First-principles data

At the DFT-PBEsol level, chemical (antisite) disorder in NiSi₂ (Fm-3m) (long-range order parameter 0.89, where 1 is ordered and 0 random) shows a shortest Ni–Ni distance of 2.41 Å, a closest Ni···Si contact of 2.21 Å and a shortest Si–Si distance of 2.39 Å. At the DFT-PBEsol level, randomly distributed Al vacancies in Ni₂Al₃ (P-3m1) (6.0 per 100 lattice sites, or 10% of the Al sites) shows a shortest Ni–Ni distance of 2.39 Å, a closest Ni···Al contact of 2.30 Å and a shortest Al–Al distance of 2.65 Å.